Calculated properties

In8Te2Se5S [P3m1, trigonal]; PET-MAD-S 1.6+D3(BJ) (machine-learned potential); second-order elastic constant C44 8.86 GPa
HfSnGe2O8 [I-4]; MACE-MPA-0+D3(BJ) (machine-learned potential); second-order elastic constant C44 54.91 GPa; νH 0.333; polycrystalline P-wave velocity 6.431 km/s; polycrystalline shear wave velocity 3.217 km/s; ΘD (elastic) 491.3 K
BiRuO3 [R3c]; PET-OMat-S (machine-learned potential); second-order elastic constant C44 71.79 GPa; νH 0.334; polycrystalline P-wave velocity 4.746 km/s; polycrystalline shear wave velocity 2.372 km/s; ΘD (elastic) 342.7 K
L12 Ir3Nb; PBE; second-order elastic constant C44 248.7 GPa; νH 0.242; polycrystalline P-wave velocity 5.639 km/s; polycrystalline shear wave velocity 3.289 km/s; ΘD (elastic) 439.6 K
Al2AsP [R-3m, rhombohedral]; MACE-MPA-0 (machine-learned potential); second-order elastic constant C44 49.11 GPa; νH 0.300; polycrystalline P-wave velocity 6.258 km/s; polycrystalline shear wave velocity 3.347 km/s; ΘD (elastic) 431.1 K
CdSnSeTe [P3m1]; PET-MAD-S 1.6 (machine-learned potential); second-order elastic constant C44 11.57 GPa; νH 0.412
nickel(II) metaphosphate [P-31m, trigonal]; SevenNet-0 (machine-learned potential) (remark: not the ground state); second-order elastic constant C44 51.88 GPa; νH 0.291; polycrystalline P-wave velocity 8.032 km/s; polycrystalline shear wave velocity 4.357 km/s; ΘD (elastic) 698.0 K
In2AsAl2N5 [R3m, rhombohedral]; PET-OMat-S (machine-learned potential); second-order elastic constant C44 55.94 GPa; νH 0.328; polycrystalline P-wave velocity 6.064 km/s; polycrystalline shear wave velocity 3.071 km/s; ΘD (elastic) 430.6 K
Bi4AlIn3 [P3m1, trigonal]; RPBE (remark: doubtful); second-order elastic constant C44 12.25 GPa; νH 0.287; polycrystalline P-wave velocity 2.793 km/s; polycrystalline shear wave velocity 1.526 km/s; ΘD (elastic) 148.0 K
elemental iron [Fm-3m, cubic]; PBEsol (remark: doubtful); second-order elastic constant C44 263.1 GPa; νH 0.252; polycrystalline P-wave velocity 7.834 km/s; polycrystalline shear wave velocity 4.511 km/s; ΘD (elastic) 692.1 K [observed: Fe (Im-3m): longitudinal speed of sound = 5.96 km/s (bulk (plate) velocity); Fe (phase not stated): transverse speed of sound = 3240 m/s (polycrystal, 293 K, isotropic, unbounded solid); Fe (α, bcc): Debye temperature = 464 K (calorimetric, low-temperature limit); Fe (α, bcc, Im-3m): Poisson's ratio = 0.28]
Cu5Co9 [P3m1, trigonal]; EAM (force field); second-order elastic constant C44 52.63 GPa
L12 Pt3Ge [Pm-3m]; PBEsol; second-order elastic constant C44 65.12 GPa; νH 0.392; polycrystalline P-wave velocity 4.158 km/s; polycrystalline shear wave velocity 1.754 km/s; ΘD (elastic) 239.4 K
MgNa2Si2O6 [R-3, rhombohedral]; MACE-MPA-0 (machine-learned potential); second-order elastic constant C44 19.41 GPa; νH 0.257; polycrystalline P-wave velocity 6.056 km/s; polycrystalline shear wave velocity 3.466 km/s; ΘD (elastic) 494.6 K
VTiC [P3m1, trigonal]; MACE-MPA-0 (machine-learned potential); second-order elastic constant C44 45.49 GPa; νH 0.341; polycrystalline P-wave velocity 7.593 km/s; polycrystalline shear wave velocity 3.726 km/s; ΘD (elastic) 545.1 K
YBe2N2Cl [P-6m2, hexagonal]; SevenNet-l3i5+D3(BJ) (machine-learned potential); second-order elastic constant C44 36.72 GPa; νH 0.333; polycrystalline P-wave velocity 7.177 km/s; polycrystalline shear wave velocity 3.591 km/s; ΘD (elastic) 529.9 K
Cd4Mg2S3Se3 [P-3m1]; MACE-MPA-0 (machine-learned potential); second-order elastic constant C44 25.96 GPa; νH 0.308; polycrystalline P-wave velocity 4.309 km/s; polycrystalline shear wave velocity 2.271 km/s; ΘD (elastic) 272.9 K
TaCuAl2 [I-4m2]; MACE-MPA-0 (machine-learned potential); second-order elastic constant C44 71.21 GPa; νH 0.363
cobalt dichloride [I-42d, tetragonal]; PBE (remark: not the ground state); second-order elastic constant C44 7.35 GPa; largest local spin magnetic moment μ_spin 2.464 Bohr magnetons; νH 0.232; polycrystalline P-wave velocity 2.296 km/s; polycrystalline shear wave velocity 1.357 km/s; ΘD (elastic) 147.7 K [observed: CoCl2 (rhombohedral, R-3m): ordered moment = 3.1 μB (for Co, neutron diffraction)]
trisodium arsenide [P63/mmc, hexagonal]; PBEsol; second-order elastic constant C44 10.30 GPa; νH 0.253; polycrystalline P-wave velocity 4.184 km/s; polycrystalline shear wave velocity 2.407 km/s; ΘD (elastic) 273.0 K
CdZn3O4 [P3m1]; PBEsol; second-order elastic constant C44 23.64 GPa; νH 0.391; polycrystalline P-wave velocity 5.321 km/s; polycrystalline shear wave velocity 2.255 km/s; ΘD (elastic) 324.9 K
AlInN2 [P3m1, trigonal]; PET-OMAD-S (machine-learned potential); second-order elastic constant C44 59.94 GPa; νH 0.305; theoretical Vickers hardness (Hv, empirical model) 10.79 GPa; polycrystalline P-wave velocity 6.830 km/s; polycrystalline shear wave velocity 3.619 km/s; ΘD (elastic) 513.2 K
In8N5P3 [P3m1]; PET-OMat-S (machine-learned potential); second-order elastic constant C44 32.18 GPa; νH 0.312; theoretical Vickers hardness (Hv, empirical model) 5.452 GPa; polycrystalline P-wave velocity 4.803 km/s; polycrystalline shear wave velocity 2.509 km/s; ΘD (elastic) 310.1 K
Pt6Si2Ge [P-6, hexagonal]; PET-OMat-S (machine-learned potential); second-order elastic constant C44 63.29 GPa
rock-salt TiC [Fm-3m]; PBEsol; second-order elastic constant C44 173.5 GPa; νH 0.214; polycrystalline P-wave velocity 10.24 km/s; polycrystalline shear wave velocity 6.175 km/s; ΘD (elastic) 945.9 K [observed: C44 = 178.8 GPa, Poisson's ratio = 0.182 (rock salt), longitudinal speed of sound = 10.09 km/s (ceramic, 96% dense, pulse-echo ultrasonic), transverse speed of sound = 6.1 km/s (ceramic, 96% dense, pulse-echo ultrasonic), Debye temperature = 860 K (calorimetric)]
hafnium germanate [P-421m, tetragonal]; MACE-MPA-0 (machine-learned potential); second-order elastic constant C44 103.4 GPa; νH 0.274; polycrystalline P-wave velocity 6.388 km/s; polycrystalline shear wave velocity 3.567 km/s; ΘD (elastic) 529.7 K
RuHfSr2O6 [P4/mmm, tetragonal]; SevenNet-0 (machine-learned potential); second-order elastic constant C44 59.56 GPa; νH 0.300; polycrystalline P-wave velocity 6.077 km/s; polycrystalline shear wave velocity 3.249 km/s; ΘD (elastic) 454.2 K
InBNSb [P3m1]; SevenNet-0 (machine-learned potential) (remark: doubtful: it relaxed to a cell whose proportions differ from the given one's by over 8%); second-order elastic constant C44 16.10 GPa; νH 0.364; polycrystalline P-wave velocity 3.783 km/s; polycrystalline shear wave velocity 1.747 km/s; ΘD (elastic) 224.5 K
CrMo4Zr3N8 [P3m1, trigonal]; PET-OMat-S (machine-learned potential); second-order elastic constant C44 177.0 GPa; νH 0.271; polycrystalline P-wave velocity 7.573 km/s; polycrystalline shear wave velocity 4.245 km/s; ΘD (elastic) 636.6 K
ZnSiO3 [R32]; SevenNet-l3i5 (machine-learned potential); second-order elastic constant C44 75.37 GPa; νH 0.343; polycrystalline P-wave velocity 7.627 km/s; polycrystalline shear wave velocity 3.727 km/s; ΘD (elastic) 594.5 K
RuCuAl2 [P4/mmm]; SevenNet-0 (machine-learned potential); second-order elastic constant C44 40.13 GPa; νH 0.388; polycrystalline P-wave velocity 5.644 km/s; polycrystalline shear wave velocity 2.417 km/s; ΘD (elastic) 342.3 K
fcc titanium; PBEsol; second-order elastic constant C44 61.45 GPa
CoEu3O4 [Pm-3m, cubic]; PBE; second-order elastic constant C44 45.31 GPa; largest local spin magnetic moment μ_spin 6.405 Bohr magnetons; νH 0.279; polycrystalline P-wave velocity 4.743 km/s; polycrystalline shear wave velocity 2.626 km/s; ΘD (elastic) 354.6 K